DFT results

CsCuC2 (P42/mmc), -0.75% uniaxial strain along [110] / r2SCAN / calculated bandgap energy 1.81 eV